Simulation summary

[PBE] B2 CoAl (Pm-3m), -0.5% biaxial strain in the (110) plane: N(E) within ~0.2 eV of EF = 0.436 states/eV per atom, Fermi velocity averaged over the Fermi surface = 3.091 10⁵ m/s, E_strain = 0.710 meV/atom, ⟨σ∥⟩ (tension positive) = -2.020 GPa
[MACE-MPA-0 (machine-learned potential)] Sb₄S₃Se₃, isolated sheet: E_f = -0.2 eV per atom
[PBEsol] orthorhombic InNiCoZr₂ (Cmmm), (001) plane strained biaxially by +1.5%: calculated VBM–CBM gap = 0.0 eV
[BLYP] monoclinic NiSc₃Si₃ (C2/m), (001) plane strained biaxially by -4.5%: N(E) within ~0.4 eV of EF = 0.634 states/eV per atom, E_strain = 50.31 meV/atom, ⟨σ∥⟩ (tension positive) = -10.56 GPa
[r2SCAN+rVV10] Ti3SSe5 (P3m1): N(E) within ~0.2 eV of EF = 0.232 states/eV per atom
[LDA] ScPtSb (F-43m), on the lattice of ScNiSb: hole effective mass (harmonic mean over directions) = 0.304 m_e
[SevenNet-l3i5 (machine-learned potential)] cubic Co₂VSi (Fm3̄m): volume per atom = 11 Å^3/atom
[SevenNet-0 (machine-learned potential)] LaYAl2O6 (I-42m), -1.6% uniaxial strain along [100]: E_strain = 2.166 meV/atom, uniaxial stress σ (positive in tension) = -4.078 GPa
[HSE06@PBE] rhombohedral PtZnSr₃O₆ (R3̄c): calculated lowest direct bandgap = 4.170 eV
[MACE-MPA-0 (machine-learned potential)] trigonal Ge₂Pb₃C₃Sn₂ (P3m1): elastic constant C44 = 5.78 GPa, polycrystalline Poisson's ratio ν (Hill average) = 0.398, isotropic aggregate VP = 3.179 km s⁻¹, S-wave velocity of the polycrystalline material = 1.310 km s⁻¹, Debye characteristic temperature from elastic data = 157.1 K
[PET-OMat-S (machine-learned potential)] trigonal AlInN₂ (P3m1), [0001] axis strained uniaxially by +2%: frequency of the lowest Γ-point optical mode (negative values denote imaginary frequencies) = 145.0 1/cm
[PET-MAD-S 1.6 (machine-learned potential)] LiNbO3-type ZnGeO3 (R3c), +1% biaxial strain in the (0001) plane: volume per atom = 10 Å^3/atom
[r²SCAN] orthorhombic bismuth cobaltite (Pnma): magnetization M = 0.0 Bohr magnetons per atom
[PBE] monoclinic Zn₂CdSSe₂ (Cm): volume per atom = 24 Å^3/atom
[PBE] cubic Cd₂RhW (Fm3̄m): N(E) within ~0.2 eV of EF = 2.010 states/eV per atom, Fermi velocity averaged over the Fermi surface = 1.491 10⁵ m/s
[PBEsol] HfO2 (P42/nmc), +2% biaxial strain in the (001) plane: lattice strain perpendicular to the (001) planes = -0.744 %